{"formula": "Sr₂SiS₄", "sg": "P2₁, no. 4", "xc": "r2SCAN+rVV10", "binding energy EB of the indirect exciton screened by both electronic and ionic polarisation [eV]": 0.2313, "ground-state exciton binding energy including lattice screening [eV]": 0.2313, "phonon-screened radius of the lowest exciton [Å]": 4.0, "ħω_ph at 90% of cumulative ionic screening [meV]": 70, "relative decrease in exciton binding energy from phonon screening (lowest exciton, direct or indirect) [%]": 43}